DFT results

With DFT-r2SCAN, we obtain for Cu2Y2GeSi [P-6m2, hexagonal] an abs. cross section per particle volume (small sphere in water, 400–700 nm) of 22 μm²/μm³ and an abs. cross section per particle volume (small sphere in water, 700–1350 nm) of 4.1 μm²/μm³. Calculations on UScBa3S6 [R-3c, rhombohedral] with r2SCAN+rVV10 yield an enthalpy of formation of -2.34 eV per atom. Calculations on Pd2ZrSi [Cmcm] with DFT-r2SCAN yield a principal component of the electric field gradient at the palladium site of 3.48 ×10²¹ V/m², a palladium electric field gradient (EFG) asymmetry parameter of 0.83, a magnitude of the Pd quadrupole coupling constant of 55.5 MHz, a highest Pd NQR frequency of 15.1 MHz, a principal component of the electric field gradient at the zirconium site of 3.72 ×10²¹ V/m² and a zirconium electric field gradient (EFG) asymmetry parameter of 0.43. With r2SCAN+rVV10, we obtain for NiLa4Se3 [P2/c, monoclinic] a La–Ni nearest-neighbor distance of 2.73 Å and a La–Se nearest-neighbor distance of 2.99 Å. Calculations on InAu2La8 [C2/m, monoclinic] with DFT-r2SCAN yield a net spin moment of 0.18 μB per atom. Calculations on TaHS2 [R3m, rhombohedral] with r2SCAN+rVV10 shifted to the HSE06 gap yield a n(E ⊥ c) at 589 nm of 3.35 and a refractive index for 589 nm light polarised parallel to the c-axis of 2.91. Calculations on K2Hg2SO3Cl4 [P2_1/m, monoclinic] with DFT-r2SCAN yield a ratio of bulk modulus to shear modulus of 2.81, a longitudinal speed of sound of 2.78 km/s, a shear-wave speed c_s of 1.37 km/s, a mean sound velocity v_m of 1.54 km/s, a characteristic Debye temperature Θ of 161 K and a theoretical minimum κ_L of 0.38 W m⁻¹ K⁻¹. With r2SCAN+U, we obtain for huntite-type TbFe3B4O12 an AFM transition temperature T_N with 4f local moments omitted of 39 K, a magnetic ordering temperature in the mean-field approximation with 4f moments omitted of 73 K, a θ_CW without 4f moments of -115 K, a magnon energy bandwidth of 9.1 meV, a maximum spin-wave velocity of 3.5 km/s and a lowest spin-wave speed c_min of 2.2 km/s. Calculations on GdSi2 [P6/mmm, hexagonal] with DFT-r2SCAN yield an abs. cross section per particle volume (small sphere in water, 400–700 nm) of 14 μm²/μm³ and an abs. cross section per particle volume (small sphere in water, 700–1350 nm) of 3.8 μm²/μm³. Calculations on Na2CsI3 [Immm, orthorhombic] with DFT-HSE06 yield a calculated E_g of 4.60 eV. With DFT-r2SCAN, we obtain for Ti3Rh2In3 [P-62m] a free-carrier plasma frequency of 2.49 eV, a root-mean-square Fermi velocity of 3.22 ×10⁵ m/s, a λ × ρ_0 of 27.8 ×10⁻¹⁶ Ω m², a minimum plasma frequency of 1.77 eV, a largest principal plasma frequency of 3.51 eV and a best-axis ρλ of 15.4 ×10⁻¹⁶ Ω m². With DFT-r2SCAN, we obtain for Ga2InNi3 [P6/mmm, hexagonal] a Ni 3d projected DOS at the Fermi level (states/eV per Ni atom) of 0.53, an In 5s projected DOS at the Fermi level (states/eV per In atom) of 0.041, an In 5p projected DOS at the Fermi level (states/eV per In atom) of 0.20, a Ga 4s projected DOS at the Fermi level (states/eV per Ga atom) of 0.029 and a Ga 4p projected DOS at the Fermi level (states/eV per Ga atom) of 0.35. Calculations on PdRh3Te8 [C2/m] with r2SCAN+rVV10 (remark: metallic, and in good metals electrons carry most of the heat) yield a ratio of bulk modulus to shear modulus of 2.33, a longitudinal speed of sound of 3.36 km/s, a shear-wave speed c_s of 1.75 km/s, a mean sound velocity v_m of 1.96 km/s, a characteristic Debye temperature Θ of 202 K and a theoretical minimum κ_L of 0.46 W m⁻¹ K⁻¹. With DFT-r2SCAN, we obtain for VMnNiS4 [Imma, orthorhombic] a n(Ni 3d) per atom summed over filled states of 8.6, a Ni 3d-band center vs. E_F (occupied states) of -2.17 eV, a n(Mn 3d) per atom summed over filled states of 5.3, a Mn 3d-band center vs. E_F (occupied states) of -3.50 eV, a n(V 3d) per atom summed over filled states of 3.7 and a V 3d-band center vs. E_F (occupied states) of -2.18 eV. With DFT-HSE06, we obtain for BiCe2Rb3Se6 [C2/m, monoclinic] a calculated E_g of 3.41 eV. With DFT-r2SCAN, we obtain for SnFe4Ta [F-43m, cubic] an enthalpy of formation of -0.02 eV per atom. When GeS (orthorhombic, Pnma) is measured, the band gap is 1.8 eV. With DFT-HSE06, we obtain for GeS [P63mc] a calculated E_g of 0.94 eV. Calculations on CrMn2Se3S [Cm, monoclinic] with DFT-r2SCAN yield a bulk modulus of 58 GPa. Calculations on V2Ru3Zn [P4/mmm] with DFT-r2SCAN yield an imaginary part of the interband dielectric function at 0.5 eV of 19, an imaginary part of the interband dielectric function at 0.75 eV of 35, an imaginary part of the interband dielectric function at 1 eV of 39, an imaginary part of the interband dielectric function at 1.25 eV of 41, an imaginary part of the interband dielectric function at 1.5 eV of 34 and an imaginary part of the interband dielectric function at 2 eV of 56. With DFT-r2SCAN, we obtain for Ru5MnSi4 [P4/mmm, tetragonal] a calculated E_g of 0.00 eV. Calculations on Nb2AgTe4 [Pm, monoclinic] with r2SCAN+rVV10 yield a Fermi-level density of states g(E_F) in the presence of SOC of 0.42 per eV per atom. With r2SCAN+rVV10, we obtain for Cs6At2Br3 [C2/m, monoclinic] a Cs–Br nearest-neighbor distance of 3.62 Å and a Cs–At nearest-neighbor distance of 3.87 Å. With r2SCAN+rVV10, we obtain for Sr3Ba3Sb2N2 [P6_3/mmc, hexagonal] a magnitude of the Sr quadrupole coupling constant of 153 MHz, a highest Sr NQR frequency of 25.4 MHz, a principal component of the electric field gradient at the nitrogen site of -0.166 ×10²¹ V/m², a nitrogen electric field gradient (EFG) asymmetry parameter of 0.00, a magnitude of the N quadrupole coupling constant of 0.082 MHz and a highest N NQR frequency of 0.062 MHz. With DFT-r2SCAN, we obtain for β′-LiZr2P3O12 a VB1–VB2 splitting of 0.00 eV. With r2SCAN+rVV10, we obtain for Pa2Li3NaTe6 [C2/m, monoclinic] an enthalpy of formation of -1.08 eV per atom. Calculations on PdMgKCl6 [C2, monoclinic] with DFT-HSE06 yield a calculated smallest direct band-gap energy E_g,dir of 1.90 eV. Calculations on Lu2Si2O7 [P2_1/c, monoclinic] with DFT-r2SCAN yield an electron effective mass along b of 0.47 m_0, an electron effective mass along a direction 25° from [001] of 0.47 m_0 and an electron eff. mass (25° off the (100) normal) of 0.49 m_0. With r2SCAN+U, we obtain for InUBr5 [C2/c] a m*_h,b of 1.5 m_0, a m*_h (5° off [101]) of 1.7 m_0 and a m*_h (12° off [10−1]) of 7.3 m_0. With DFT-r2SCAN, we obtain for Mg2K2TeO6 [C2/m, monoclinic] a pressure derivative of the band gap of 71.8 meV/GPa, a calculated derivative of the band gap with respect to ln V of -5.72 eV, a calculated hydrostatic deformation potential of the lowest direct gap (dE/d ln V) of -5.81 eV and a bulk modulus −V(∂P/∂V) of 79.6 GPa. Calculations on HfCu3S4 [Amm2, orthorhombic] with DFT-r2SCAN yield an imaginary part of the interband dielectric function at 0.5 eV of 18, an imaginary part of the interband dielectric function at 0.75 eV of 4.5, an imaginary part of the interband dielectric function at 1 eV of 3.4, an imaginary part of the interband dielectric function at 1.25 eV of 2.3, an imaginary part of the interband dielectric function at 1.5 eV of 2.1 and an imaginary part of the interband dielectric function at 2 eV of 3.0. With r2SCAN+rVV10 shifted to the HSE06 gap, we obtain for C4H6ClN3Zn [P2_1/c, monoclinic] a threshold energy for direct absorption of 1 per micrometer of 6.27 eV, a calculated onset energy in excess of the band gap E_g of 0.12 eV, a threshold energy for direct absorption of 10 per micrometer of 6.52 eV, a direct optical absorption coefficient α at λ = 589 nm of 0.00 per μm and a theoretical maximum power conversion efficiency of a 0.5 μm thick solar cell from direct absorption of 0.0 %. With r2SCAN+rVV10, we obtain for MgAgRb2Cl5 [Cmc2_1, orthorhombic] a mean atomic volume of 26.9 Å^3/atom.